First-principles data

[optB88-vdW//rev-vdW-DF2] the reaction HCHO* → CH2* + O* on Rh(111) precovered with 2.5 Me-amd per nm², 1.57 nm² cell, Me-amd: N,N'-dimethylacetamidinate (remark: the same calculation in rev-vdW-DF2 missed its lab check on clean surfaces' barriers; the clean surface's cell may differ in width): coverage-induced shift of the transition-state energy from its clean-surface value, both relative to the gas phase = -0.05 eV
[r²SCAN+rVV10//rev-vdW-DF2] the reaction Mo(CH2CHCH2)Cp(CO)2* → Mo(CH2CHCH2)(CO)2* + (Cp)* on Mo(321) precovered with 10.8 H per nm², 1.67 nm² cell (remark: the same calculation in rev-vdW-DF2 missed its lab check on clean surfaces' barriers; the barrier may be too high, as the path starts above the reactants' lowest state; the clean surface was searched harder than the layer): coverage-induced shift of the transition-state energy from its clean-surface value, both relative to the gas phase = 2.69 eV